DFT results

## ZnAgPd2 (No. 123)
r2SCAN results
energy above the convex hull of competing phases: -18 meV atom⁻¹

## ThBaAt6 (No. 4)
r2SCAN results
average volume per atom: 51.8 Å^3/atom

## RbAlF4 (P4/mmm)
r2SCAN results
formation enthalpy: -3.57 eV atom⁻¹

## CoI2 (No. 33)
r2SCAN+U+rVV10 results
formation enthalpy: -0.27 eV atom⁻¹
experiment: CoI2 (P-3m1): formation enthalpy = -22.2 kcal/mol (298 K)

## Ni3Cs2Se4 (No. 69)
r2SCAN results
magnetic moment: 0.00 μB/atom

## OsTiAs (No. 129)
r2SCAN+rVV10 results
average volume per atom: 15.6 Å^3/atom

## β-VO5P
r2SCAN+U results
calculated density: 3.23 g/cm³
energy above the convex hull of competing phases: -64 meV atom⁻¹

## CoK3O3Br (No. 176)
r2SCAN+U results
theoretical E_g^dir: 1.70 eV

## LaBa3Sb3 (No. 161)
r2SCAN results
average volume per atom: 39.3 Å^3/atom

## Mo2NbO8 (No. 8)
r2SCAN results
formation enthalpy: -2.33 eV atom⁻¹

## Rb4Ge4Si3O16 (No. 160)
r2SCAN results
average volume per atom: 15.7 Å^3/atom

## CuNaRb2Cl6 (No. 164)
r2SCAN+rVV10 results
site magnetic moment (max.): 0.80 μ_B
saturation magnetic polarisation J_s: 0.00 T
energy gain of the FM state over the most stable alternative spin configuration: -26.6 meV per magnetic atom

## MnSmB2 (No. 62)
r2SCAN results
average volume per atom: 12.9 Å^3/atom

## Tl2BaGeTe4 (I-42m)
r2SCAN+rVV10 results
magnetic moment: 0.00 μB/atom

## RbSb(BF4)F3 (R3m)
PBE results
calculated density: 2.84 g/cm³
energy above the convex hull of competing phases: 34 meV atom⁻¹
cohesive energy of the solid: 4.50 eV atom⁻¹

## Co2K5S6 (No. 8)
r2SCAN results
calculated density: 2.26 g/cm³
energy above the convex hull of competing phases: 32 meV atom⁻¹
cohesive energy of the solid: 3.40 eV atom⁻¹